DFT results

Crystal  Symmetry  Theory  Remark  ΔE_mix vs. F-43m ZrFeNi4 and F-43m ZrFePd4 [meV/atom]
ZrFeNiPd3  R3m  DFT-r2SCAN  doubtful: the cell and its end members may not have kept one structure  -14.82
ZrFeNi2Pd2  Imm2  DFT-PBEsol  doubtful: the cell and its end members may not have kept one structure  0.805